{"formula": "Ga6Te3Se2S", "case": "ultrathin sheet", "xc": "r²SCAN", "remark": "doubtful", "electron affinity (EA) [eV]": 4.0}
{"formula": "wurtzite cuprous hydride (10-10)", "case": "film 4.9 angstroms in thickness", "xc": "GGA-PBE", "electron affinity (EA) [eV]": 4.0}
{"formula": "In3PAs2 (11-20)", "sg": "P3m1", "case": "film 8.5 angstroms in thickness", "xc": "GGA-PBEsol", "electron affinity (EA) [eV]": 4.0}
{"formula": "CdZn2Se3", "sg": "Imm2", "case": "(010) surface, 6.2 Å film", "xc": "PBE0@PBE", "electron affinity (EA) [eV]": 3.6}
{"formula": "SrCaTi2O6 (100)", "sg": "I-42m", "case": "film 5.4 angstroms in thickness", "xc": "HSE", "electron affinity (EA) [eV]": 1.7}
{"formula": "GaAl2NAs2 (100)", "sg": "Imm2", "case": "film 7.6 angstroms in thickness", "xc": "r²SCAN+D3(BJ)", "electron affinity (EA) [eV]": 3.7}
{"formula": "ferroelectric lithium metatantalate (11-20)", "sg": "R3c", "case": "film 10.2 angstroms in thickness", "xc": "revPBE", "electron affinity (EA) [eV]": 3.4}
{"formula": "Zn5S4Te", "sg": "I-4m2", "case": "(100) surface, 7.8 Å film", "xc": "DFT-LDA", "electron affinity (EA) [eV]": 3.8}
{"formula": "hexagonal trilithium antimonide (0001)", "case": "film 16.7 angstroms in thickness", "experimental value": "Li3Sb (hexagonal, P63/mmc): electron affinity = 2.9 eV (n-type photocathode)", "xc": "RPBE+D3", "electron affinity (EA) [eV]": 2.3}
{"formula": "SbVC2", "sg": "R3m", "case": "ultrathin sheet, 2 layers thick", "xc": "PBE+D3(BJ)", "remark": "doubtful", "electron affinity (EA) [eV]": 5.4}
{"formula": "Li2HCl (11-20)", "sg": "R-3m", "case": "film 5.0 angstroms in thickness", "xc": "GGA-PBEsol", "electron affinity (EA) [eV]": 1.8}
{"formula": "RbAuS", "case": "(100) film, about 10 Å thick", "xc": "HSE", "electron affinity (EA) [eV]": 1.9}